First-principles data

formula & system & functional & remark & core-electron binding energy shift ΔCEBE of In 3d from the In mean in the defect-free film [eV] \\
\hline
amorphous indium-gallium oxide (3:1 In:Ga) & In atom (neighbours O at 2.16, 2.17, 2.20, 2.27, 2.33 and 2.33 Å; nearest metal In at 3.31 Å; 2.8 Å from the defect) at interstitial H (charge +1; as a hydroxyl; nearest metals In at 2.7 Å, In at 2.7 Å, In at 2.8 Å, Ga at 3.1 Å and In at 3.5 Å) & HSE06 ΔSCF on r2SCAN geometries & not checked against measurements; a learned potential made the glass; without the cell's charged background, about 0.2 eV higher per unit of positive charge & 0.62 \\
amorphous In-Zn oxide (In:Zn = 5:1) & In atom (with a share of the trapped electrons; neighbours O at 2.06, 2.15, 2.18 and 2.27 Å; nearest metal In at 2.82 Å; 2.25 Å from the defect) at an O vacancy holding one H (charge -1; as H on metal; the missing O was bonded to 3 In; nearest metals In at 1.7 Å, In at 2.0 Å, In at 2.3 Å, In at 2.9 Å and Zn at 3.4 Å) & LAK ΔSCF on r2SCAN geometries & not checked against measurements; a learned potential made the glass; the structure isn't a minimum in HSE06; it may ionize in a larger cell; metals trap two of the electrons, and in HSE06 such forms are almost never as stable as charge +1; without the cell's charged background, about 0.2 eV higher per unit of positive charge & -0.48 \\
amorphous indium-zinc oxide (1:3 In:Zn) & In atom (with a share of the trapped electrons; neighbours O at 2.19, 2.24, 2.24 and 2.34 Å; nearest metal Zn at 2.78 Å; 2.46 Å from the defect) at interstitial H (charge -1; as a hydroxyl; nearest metals In at 2.5 Å, Zn at 2.5 Å, Zn at 2.6 Å, Zn at 2.6 Å and Zn at 2.7 Å) & r2SCAN ΔSCF & not checked against measurements; a learned potential made the glass; it may ionize in a larger cell; metals trap two of the electrons, and in HSE06 such forms are almost never as stable as charge +1; includes a lasting rearrangement of the glass; without the cell's charged background, about 0.2 eV higher per unit of positive charge & -0.87 \\
amorphous In-Ga-Zn oxide (In:Ga:Zn = 10:1:1) & In atom (neighbours O at 2.06, 2.08, 2.12, 2.15 and 2.49 Å; nearest metal In at 3.17 Å; 3.2 Å from the defect) at interstitial H (charge +1; as a hydroxyl; nearest metals In at 2.5 Å, In at 2.6 Å, In at 2.6 Å, In at 2.7 Å and In at 3.2 Å) & r2SCAN ΔSCF & not checked against measurements; a learned potential made the glass; without the cell's charged background, about 0.2 eV higher per unit of positive charge & 0.28 \\